DFT results

Crystal  System  Functional  Remark  Barrier height from the separately adsorbed reactants [eV]
the reaction Rh(acac)(cod)* + O* → Rh(cyclo[CCH2CH2CHCHCH2CH2CH])(acac)* + OH* on Rh(211) precovered with 7.9 O per nm²  1.78 nm² cell, acac: acetylacetonate, cod: 1,5-cyclooctadiene  RPBE//rev-vdW-DF2  the surface itself rearranges; the layer rearranges into a higher form than its reference, and a lower one may exist; the barrier may be too high, as the path starts above the reactants' lowest state  3.47
reaction MoBr$_{4}$* + B* → MoBr$_{3}$* + BBr* on Mo(110) precovered with 23.2 B per nm²  1.12 nm² cell  rev-vdW-DF2  this method missed its lab check on clean surfaces' barriers; the path may rise further; only an estimate, as no saddle converged  0.61